DFT results

When V_As near the In0.5Ga0.5P/GaAs(001) interface, with the In0.5Ga0.5P pseudomorphic (4.9 Å into the GaAs from interface 1, at a site bonded to 4 Ga) is calculated with TASK (remark: one site in one model; the same calculation in HSE06 missed its lab check), the effective correlation energy U (charge +2) is -0.35 eV, the effective correlation energy U (charge +1) is 1.10 eV and the effective correlation energy U (charge 0) is -0.06 eV.
We ran rev-vdW-DF2 on the surface dissociation step TiCl4* + * → TiCl3* + Cl* on Si/Ti-terminated Ti5Si3(0001) (remark: this method missed its lab check; the program warned about an electronic state; it probably has a faster way to split) and found that its activation barrier from the adsorbed reactant is 0.05 eV and its energy of the transition state relative to the gas-phase reactant is -2.70 eV.
We ran HSE06 on r2SCAN geometries on an In atom (bonded to 6 O; 3.90 Å from the defect) at an O vacancy (charge +2; the missing O was bonded to 1 In and 3 Zn; nearest metals Zn at 1.8 Å, Zn at 2.0 Å, Zn at 2.2 Å, In at 2.4 Å and Ga at 3.5 Å) in amorphous 1:1:4 indium-gallium-zinc oxide (remark: such values missed their lab check, which had only other elements; a learned potential made the glass; the sign means little, as η is near 1) and found that its quadrupole coupling C_Q of ¹¹⁵In is 158 MHz.
When the reaction Ba(C2H5)* + F* + C2H6(g) → Ba(C2H5)2* + HF(g) at a top Ba atom (originally bonded to 7 F) on BaF2 surface with (111) orientation (1.48 nm² cell) is calculated with rev-vdW-DF2//r2SCAN+rVV10 (remark: not checked against measurements), the reaction energy of the ligand's uptake is 3.20 eV.
When the elementary step Al(C2H5)Cl2* + * → Al(C2H5)Cl* + Cl* on NiAl(100) with Al termination is calculated with optB88-vdW//rev-vdW-DF2 (remark: this method puts whole depositions too far uphill), the reaction energy (each species adsorbed separately) is 0.05 eV.
We ran DFT-r2SCAN on an O atom (of a hydroxyl; neighbours Ga at 2.05 Å (which has 5 O), Zn at 2.15 Å (4 O), In at 2.33 Å (5 O); H at 0.972 Å; 0.97 Å from the defect) at interstitial H (charge +1; as a hydroxyl; nearest metals Ga at 2.4 Å, Zn at 2.6 Å, In at 2.7 Å, Ga at 3.2 Å and Zn at 3.3 Å) in InGaZnO4 in a low-density amorphous state at 4.75 g/cm³ (remark: not checked against measurements; a learned potential made the glass; includes a lasting rearrangement of the glass; without the cell's charged background, about 0.2 eV higher per unit of positive charge; with the core hole its sign may differ) and found that its initial-state O 1s binding-energy shift (relative to its element's mean in the defect-free film) is 0.93 eV and its initial-state O 1s binding-energy shift (relative to the same atom without the defect) is 1.58 eV.
When the dissociation of adsorbed HCHO into adsorbed CH2 and O on Mo(110) with 2.3 preadsorbed Cp ligands per nm² (1.75 nm² cell) is calculated with r2SCAN+rVV10//rev-vdW-DF2 (remark: not checked against measurements), the reaction energy (each species adsorbed separately) is -1.74 eV.
We ran ωB97X-D3(BJ) on the homogeneous gas-phase protolytic reaction between NiCl2 and PH3 producing Ni(PH2)Cl and HCl and found that its Ni-P distance (new bond in the first product) is 2.14 Å, its Ni-P Mayer bond order (new bond in the first product) is 1.20, its Hirshfeld charge on the Ni in the first product is 0.27 e, its H-Cl distance (new bond in the second product) is 1.28 Å and its H-Cl Mayer bond order (new bond in the second product) is 0.99.
When an O atom (bonded to 1 Ga and 2 Zn; 3.75 Å from the defect) at an O vacancy (charge +2; the missing O was bonded to 4 Zn; nearest metals Zn at 2.4 Å, Zn at 2.5 Å, Zn at 2.7 Å, Zn at 2.8 Å and Zn at 3.2 Å) in amorphous ternary oxide containing gallium and zinc in a mole ratio of 1 to 2 is calculated with DFT-r2SCAN (remark: not checked against measurements; a learned potential made the glass; without the cell's charged background, about 0.2 eV higher per unit of positive charge; with the core hole its sign may differ), the initial-state O 1s binding-energy shift (relative to its element's mean in the defect-free film) is -0.05 eV and the initial-state O 1s binding-energy shift (relative to the same atom without the defect) is 0.10 eV.
We ran r2SCAN+rVV10 on the P21/c monoclinic phase of HfO2 with Al dopants on 9.38% of cation sites and P co-dopants on 9.38% (stress-free, one quasi-random Hf26Al3P3O64 cell) (remark: not checked against measurements) and found that its shortest edge of the pseudocubic cell is 5.043 Å, its middle edge of the pseudocubic cell is 5.158 Å and its longest edge of the pseudocubic cell is 5.326 Å.
We ran DD-r2SCAN on a nearest-neighbor C_O–La_Hf pair in monoclinic hafnium oxide (on the O site with 3 Hf neighbours at a mean 2.08 Å, net spin 2 μB at charge +1 and 1 μB at charge 0, in a metastable form at charge 0) (remark: it has rearranged away from the named sites; one charge is never the lowest (negative U); such values missed their lab check) and found that its vertical emission energy if radiative (electron capture at charge +1) is 1.90 eV and its vertical photoionization energy (electron release from charge 0) is 4.30 eV.
We ran HSE06 ΔSCF on r2SCAN geometries on an In atom (with a share of the trapped electrons; neighbours O at 2.06, 2.12, 2.18 and 2.38 Å; nearest metal In at 2.71 Å; 3.91 Å from the defect) at interstitial H (charge -1; as a hydroxyl; nearest metals In at 2.4 Å, Ga at 2.6 Å, In at 2.6 Å, In at 2.7 Å and In at 2.8 Å) in amorphous ternary oxide containing indium and gallium in a mole ratio of 3 to 1 (remark: not checked against measurements; a learned potential made the glass; it may ionize in a larger cell; metals trap two of the electrons, and in HSE06 such forms are almost never as stable as charge +1; without the cell's charged background, about 0.2 eV higher per unit of positive charge) and found that its core-level In 3d binding-energy shift (relative to its element's mean in the defect-free film) is -0.96 eV.
When a Cl atom (in Cl2MoO; bonded to Mo, and to Si of the surface) of reacted MoOCl4 (split into Cl2MoO (on Co and Si), Cl (on Si) and Cl (on Co and Si)) on uncovered (111) face of CoSi2 with a terminal silicon–cobalt–silicon trilayer (coverage 0.91 per nm²) is calculated with PBEsol ΔSCF on r2SCAN+rVV10 geometries (remark: its lab check passed, but had no case like this; other products may be lower), the core-level Cl 2p3/2 binding energy (from the Fermi level, calibrated to one measured line) is 198.50 eV.
When gaseous PCl2(NiPr2)⁺ (doublet, cation of: dichloro(diisopropylamino)phosphine) is calculated with ωB97X-D3(BJ) (remark: the ion is at best metastable), the Hirshfeld charge on the P atom is 0.39 e, the least positive Hirshfeld charge on one Cl atom is 0.08 e, the most positive Hirshfeld charge on one Cl atom is 0.09 e, the Hirshfeld charge on the diisopropylamido ligand is 0.44 e, the Hirshfeld spin population on the P atom is 0.37 and the lowest Hirshfeld spin population on one Cl atom is 0.10.
When BaTiO3 (perovskite, 8 f.u.) with Gd-for-Ba substitution (×2) and Ba vacancy (×1) (lowest arrangement found, stress-free, space group P4mm) is calculated with r2SCAN+rVV10 (remark: not checked against measurements; functionals give different forms of the perovskite cell; 4f levels left out), the share of O in the valence band edge is 0.98 and the share of Ti in the conduction band edge is 0.97.
We ran rev-vdW-DF2 on the band of the Al-F stretch of F bonded to two Al (mixed with the symmetric Al-F stretch of F bonded to two Al; motion of the slab's own bonds; 20 modes per cell) on fluorinated α-Al2O3(0001), with 15.3 bridging F per nm² (1.4 nm² cell) (remark: not checked against measurements) and found that its infrared intensity (per cell, field normal to the surface) is 0.0 km/mol.
We ran DFT-r2SCAN on an O atom (bonded to 2 In and 1 Ga; 2.74 Å from the defect) at interstitial H (charge +1; as a hydroxyl; nearest metals Ga at 2.4 Å, Ga at 2.4 Å, In at 2.8 Å, In at 2.9 Å and Ga at 3.0 Å) in amorphous ternary oxide containing indium and gallium in a mole ratio of 1 to 1 (remark: such values missed their lab check; a learned potential made the glass; includes a lasting rearrangement of the glass) and found that its quadrupole coupling C_Q of ¹⁷O is 6.36 MHz and its field-gradient asymmetry η is 0.31.
When the etch step *Zr + *OH + HF(g) + NH3(g) → *Zr-F + H2O(g) + NH3(g) (HF turning OH into H2O, with NH3 as the proton's relay) on hydroxylated monoclinic ZrO2(-111), with 2.3 terminal OH, 2.3 bridging OH and 2.3 H2O per nm² (1.33 nm² cell) is calculated with rev-vdW-DF2//r2SCAN+rVV10 (remark: not checked against measurements; a higher saddle may lie on the way; the product is barely a minimum; the saddle covers only a later part of the step; the saddle covers only part of the step), the reverse barrier (from the adsorbed products) is 0.00 eV.
We ran HSE06 on r2SCAN geometries on an O atom (bonded to 4 In; 3.91 Å from the defect) at an O vacancy holding two H (charge 0; as two H on metals; the missing O was bonded to 3 In; nearest metals In at 2.2 Å, In at 2.3 Å, In at 2.4 Å, In at 3.2 Å and In at 3.2 Å) in glassy In2O3 (remark: such values missed their lab check; a learned potential made the glass) and found that its quadrupole coupling C_Q of ¹⁷O is -2.01 MHz.
We ran PBEsol on HSE06 geometries on a nearest-neighbor Be_Ga–Ti_Ga pair in monoclinic gallium oxide (charge +1, spin 1/2, on the Ga site with 4 O at a mean 1.84 Å and the Ga site with 6 O at a mean 2.00 Å, about Cs symmetry, nucleus: Ti with 6 O at 1.87 to 2.10 Å, part of the defect, 3.51 Å from the atom with the most spin) (remark: transition-metal guests' couplings missed their lab check) and found that its isotropic ⁴⁷Ti hyperfine coupling a is -0.11 MHz and its axial ⁴⁷Ti hyperfine coupling b (A∥ = a + 2b) is -0.08 MHz.
We ran DFT-r2SCAN on substitutional magnesium on an ruthenium site in a-Ru80P20 (mean over sites) (remark: this method missed its lab check; a learned potential made the glass; other atoms move most in some hops; some hops end in hardly any well; only 2 sites gave a value; sites were chosen for an easy hop of the host's atom) and found that its activation energy of the vacancy hop relative to Ru's own (barrier difference less binding) is -0.99 eV.
When a C atom (in C5H5; bonded to H and 2 C, and to Rh of the surface; one of 5 alike) of reacted RuCp2 (split into C5H5Ru (on Rh) and C5H5 (on Rh)) on bare (111)-oriented rhodium surface (coverage 1.01 per nm²) is calculated with PBEsol ΔSCF on r2SCAN+rVV10 geometries (remark: its lab check passed, but had no case like this; other products may be lower), the core-level C 1s binding energy (from the Fermi level, calibrated to one measured line) is 284.28 eV.
We ran DFT-r2SCAN on C_i in gold [#225] (most stable site, C next to 4 Au) (remark: rough, from a coarse k-mesh) and found that its relaxation volume is 11.6 Å³.
When a free-standing 0.56 nm thick (100) film of PdSi [Pnma] (8 atomic layers, both faces Si-terminated and cut 0.97 Å above the next Pd layer) is calculated with RPBE on rescaled r2SCAN geometries (remark: this method missed its lab check on elements' work functions), the work function is 4.80 eV.